Simulation summary

When rhombohedral BiCu3Mg2O6 (space group R-3c) is calculated with Kwant, on bands from HSE06 with spin-orbit coupling, the tunnelling current at a reverse bias of 0.3 V is 0.9 log₁₀ of A/cm². When ZnBe2Te3 (space group Cc) is calculated with Kwant, on bands from HSE06 with spin-orbit coupling (remark: for an indirect gap, without phonons), the tunnelling current at a reverse bias of 0.3 V is -3.61 log₁₀ of A/cm².